First-principles data

Crystal, Space group, Case, Method, Surface energy [J/m²]
Ti3Sb, I4/mcm, "(101) surface, 4.6 Å film", DFT-PBEsol, 1.54
RuVW(100) surface, P4/nmm, film thickness 6.1 Å, DFT-PBEsol, 3.38